Q: What does LAK on r2SCAN geometries give for a Zn atom (bonded to 3 O; 3.77 Å from the defect) at an O vacancy holding one H (charge +1; as H on metal; the missing O was bonded to 4 Zn; nearest metals Zn at 1.9 Å, Zn at 2.0 Å, Zn at 2.1 Å, Zn at 2.1 Å and Zn at 3.5 Å) in a-In-Zn-O (cation ratio In:Zn = 1:5) (remark: such values missed their lab check; a learned potential made the glass)?
A: The ⁶⁷Zn quadrupole coupling constant (C_Q) is 52.0 MHz.

Q: What does PBEsol ΔSCF on r2SCAN+rVV10 geometries give for a surface F atom (bonded to 3 Hf; 3.6 Å below the adsorbate-free surface's top heavy atom; one of 2 alike) beside intact adsorbed AlMe3 on fluorinated monoclinic HfO2(-111), with 18.3 F per nm² (coverage 0.76 per nm²) (remark: its lab check passed, but had no case like this; the surface is metastable, as it has a lower form; partly dissociated, with a bond stretched by over 18%; at best metastable, as a reacted form is lower; a bond of the surface opens)?
A: The BE(F 1s) relative to E_vac of the surface prior to adsorption (single-line experimental calibration) is 692.59 eV.